Calculations on CdMg$_2$Se$_3$ (Cc, no. 9) with r2SCAN meta-GGA yield an energy of formation of -1.2 eV per atom.

Calculations on Y$_2$BaO$_3$ (C2/m, no. 12) with HSE06 hybrid DFT yield an energy of formation of -2.8 eV per atom.

With DFT (PBEsol), we obtain for Ga$_5$NPAs$_3$ (Cm, no. 8) an energy of formation of -0.3 eV per atom.

Calculations on Mo$_2$Ti$_3$ (R$\bar{3}$m, no. 166) with HSE06 hybrid DFT yield an energy of formation of -0.1 eV per atom.

Calculations on Hg$_2$CdMg$_3$S$_6$ (C2/m, no. 12) with PBEsol+D3(BJ) (remark: doubtful: it includes the strain energy of another functional's geometry) yield an energy of formation of -0.8 eV per atom.

With r2SCAN+D3(BJ), we obtain for Cd$_5$OS$_4$ (I$\bar{4}$m2, no. 119) an energy of formation of -0.9 eV per atom.

With r2SCAN meta-GGA, we obtain for InY$_3$O (Pm$\bar{3}$m, no. 221) an energy of formation of -1.6 eV per atom.

Calculations on La2NiGe3 (Pmm2) with r2SCAN+rVV10 yield an energy of formation of -0.9 eV per atom.

With SG4, we obtain for Ge7C3 (Imm2) an energy of formation of 0.5 eV per atom.

With HSE06 hybrid DFT, we obtain for BiAuTe2 (R-3m) an energy of formation of -0.1 eV per atom.

Calculations on Zn$_3$Ni$_2$Zr (P6/mmm, no. 191) with r2SCAN+rVV10 yield an energy of formation of -0.4 eV per atom.

With PBEsol+D3(BJ), we obtain for HgBe3S3Se (R3m) an energy of formation of -0.8 eV per atom.

Calculations on Pt$_3$TiS$_8$ (P$\bar{3}$m1, no. 164) with HSE06+D3(BJ) yield an energy of formation of -0.8 eV per atom.

Calculations on ordered Al$_{0.25}$In$_{0.25}$Ga$_{0.5}$OF (Amm2, no. 38) with SevenNet-0 (machine-learned potential) yield an energy of formation of -2.3 eV per atom.

Calculations on CuAgCdGeS2Te2 (P1) with DFT (PBEsol) yield an energy of formation of -0.2 eV per atom.

With MACE-MPA-0 (machine-learned potential), we obtain for Sn2PbSi (C2/m) an energy of formation of 0.2 eV per atom.

With HSE06 hybrid DFT, we obtain for Cu$_2$FePd$_3$ (P4/mmm, no. 123) an energy of formation of -0.3 eV per atom.

With GAM, we obtain for LiFeF6 (P312) an energy of formation of -2.0 eV per atom.

With r2SCAN meta-GGA, we obtain for Zn2HfSnO6 (zinc hafnium tin oxide) (No. 14) an energy of formation of -2.3 eV per atom.

Calculations on Pt$_3$MgO$_6$ (Cmmm, no. 65) with BEEF-vdW (remark: doubtful: it includes the strain energy of another functional's geometry) yield an energy of formation of -1.0 eV per atom.

With MACE-MPA-0 (machine-learned potential), we obtain for Cd$_3$Be$_2$STe$_4$ (Imm2, no. 44) an energy of formation of -0.5 eV per atom.

With r2SCAN meta-GGA, we obtain for Cu$_4$Ni (I4/m, no. 87) an energy of formation of 0.0 eV per atom.

Calculations on HfTaZrSi6 (P2) with vdW-DF-cx (remark: doubtful: it includes the strain energy of another functional's geometry) yield an energy of formation of -0.6 eV per atom.

With r2SCAN meta-GGA, we obtain for InScS$_2$ (R3m, no. 160) an energy of formation of -1.5 eV per atom.

Calculations on Ba2Sr2Ti2Se7S (P1) with MACE-MPA-0 (machine-learned potential) yield an energy of formation of -1.7 eV per atom.

With BEEF-vdW, we obtain for BiBeNa (P6$_3$/mmc, no. 194) an energy of formation of 0.1 eV per atom.

Calculations on InAl2S3 (C2/m) with rVV10 yield an energy of formation of -0.9 eV per atom.

With mBEEF, we obtain for AuAgCa$_2$P$_2$ (C2/m, no. 12) (remark: doubtful: it includes the strain energy of another functional's geometry) an energy of formation of -0.9 eV per atom.

Calculations on Cu3ZnO4 (P-43m) with MACE-MPA-0 (machine-learned potential) yield an energy of formation of -0.8 eV per atom.

With vdW-DF2, we obtain for Ti$_2$Ge (I4/mmm, no. 139) an energy of formation of -0.4 eV per atom.

With vdW-DF3-opt2, we obtain for Ag$_5$Si (P$\bar{6}$2m, no. 189) (remark: doubtful: it includes the strain energy of another functional's geometry) an energy of formation of 0.1 eV per atom.

Calculations on Ga$_3$RuMg$_2$ (R$\bar{3}$m, no. 166) with MS-PBEl yield an energy of formation of -0.3 eV per atom.